Computed values

Task: estimate the r2SCAN+D3(BJ) result for tetragonal AuAg2S2 (I4/mmm).
Answer: enthalpy of formation -0.12 eV per atom

Q: What does DFT (r2SCAN) give for monoclinic Hf2CrSi2 (C2/m) (ferromagnetic)?
A: The enthalpy of formation is -0.64 eV per atom.

Q: What does DFT (LDA) give for tetragonal MnCo2PdNi4 (P-4m2) (remark: doubtful: it includes the strain energy of another functional's geometry)?
A: The enthalpy of formation is 0.07 eV per atom.

Q: What does DFT (PBEsol) give for tetragonal CoFe3Ni4 (P4/mmm)?
A: The enthalpy of formation is -0.04 eV per atom.